Simulation summary

PdAuSn₆Sb₂ (space group C2), (100) face, 17.4 Å thick layer by HSE (remark: doubtful: it includes the strain energy of another functional's geometry) → surface energy γ 0.36 J m⁻²
Ta₃W₂Mo₃ (space group Immm), (010) face, 11.2 Å thick layer by LDA (remark: doubtful: it includes the strain energy of another functional's geometry) → surface energy γ 3.45 J m⁻²
GaAlNP (space group Pmc2₁), (110) face, 6.1 Å thick layer by GGA-PBEsol → surface energy γ 0.78 J m⁻²
NbRh2Zn (space group I4/mmm), (100) surface, 4.0 Å film by PET-MAD-S 1.6 (machine-learned potential) → surface energy γ 2.09 J m⁻²
Pd₄Ag₅ (space group I4/mmm), (001) face, 6.0 Å thick layer by r2SCAN+D3(BJ) → surface energy γ 1.76 J m⁻²
CrMo3C2N2 (space group P3m1), (11-20) surface, 7.0 Å film by LDA (remark: doubtful: it includes the strain energy of another functional's geometry) → surface energy γ 3.53 J m⁻²
Nb2PdAl3 (space group P63/mmc), (10-10) surface, 9.0 Å film by MACE-MPA-0 (machine-learned potential) → surface energy γ 1.84 J m⁻²
Ta₂Mo (space group C2/m), (100) face, 16.0 Å thick layer by HSEsol (remark: doubtful: it includes the strain energy of another functional's geometry) → surface energy γ 3.49 J m⁻²
Ge₂Te₂S (space group Cmc2₁), (100) face, 7.7 Å thick layer by LDA (remark: doubtful: it includes the strain energy of another functional's geometry) → surface energy γ 0.40 J m⁻²
PtCuAl (space group F4̄3m), (110) face, 4.1 Å thick layer by HSE (remark: doubtful: it includes the strain energy of another functional's geometry) → surface energy γ 1.16 J m⁻²
Pt₅NiCu₄ (space group P4/mmm), (110) face, 7.7 Å thick layer by r²SCAN (remark: doubtful) → surface energy γ 2.05 J m⁻²
SrCu3Si2 (space group P63/mmc), (10-10) surface, 10.4 Å film by optPBE-vdW (remark: doubtful: it includes the strain energy of another functional's geometry) → surface energy γ 1.16 J m⁻²